First-principles data

Crystal  Space group  Case  Functional  Result
S4ScTl5  C2/m, #12  -  rVV10  bulk modulus 28 GPa
Ba2Cu2HfS5  C2/m, #12  -  HISS  electron effective mass 0.48 electron masses
Ba3MoO6  C2/m  -  PBEsol  calculated widest gap near the Fermi level 1.974 eV; calculated gap between filled and empty levels 1.974 eV
AsGeRu2Sr  I4mm, #107  Au(Ru) center, 1-in-10 replacement  HSE06  substitution energy 0.72 eV
NaORb(100) surface  P4/nmm, #129  d_slab = 10.1 Å  HSE06  mean distance to the nearest neighbour 2.489 Å; distance between the film's outermost nuclei 8.942 Å; shortest distance between two atoms 2.212 Å
GeHf2O8Ti  P2/m, #10  V(O)^0 center (next to 1 Ge and 2 Hf), cell size N_atoms = 24  r2SCAN  mean outward shift of the defect site's first shell of neighbours -0.026 Å; largest shift of a host atom 0.219 Å
Co2AlSi2  P-3m1  Ag substituting for Co, 1 in 12  rev-vdW-DF2  density of states within about 0.4 eV of the Fermi level 0.274 states/eV per atom
AlNbRhRu  -  film with its surfaces parallel to the (110) planes, thickness ≈ 8 Å  PBEsol  work function 4.50 eV